| Formula | Space group | Method | Remark | ω_max(Γ) [cm-1] |
|---|---|---|---|---|
| AmAsO4 | I4_1/a | r2SCAN | without LO-TO splitting | 813 |